When a sheet of AuAlClBr3 in P1 (2 layers) is calculated with HSE06+D3, the calculated smallest direct gap is 4.423 eV.
When a neutral Pd-on-Ni antisite in Pd13Ni2 in P-1 (30-atom cell, Ni-rich) is calculated with r2SCAN+rVV10 (remark: doubtful: it includes the strain energy of another functional's geometry), the defect formation energy is -0.08 eV.
When Cs2NiH4(100) in I4/mmm (15.2 Å thin film) is calculated with MS0, the ionization energy is 2.84 eV.
We ran r2SCAN meta-GGA on the (100) surface of CoCrAs2 in Pmn21 (3.5 Å film) and found that its mean distance to the nearest neighbour is 2.417 Å, its distance between the film's outermost nuclei is 2.579 Å and its shortest distance between two atoms is 2.417 Å.